Calculated properties

## NaCl-type magnesium telluride
r²SCANh results
static εr: 23.5
experiment: MgTe (β, wurtzite, P63mc): static permittivity = 6.1

## monoclinic HfNbO₃N in #4
HSE results
static εr: 21.4

## orthorhombic RbLi₃Lu₂O₅ in #63
HSE results
static εr: 13.8

## monoclinic strontium carbodiimide (SrCN₂) in #12
r²SCANh results
static εr: 7.4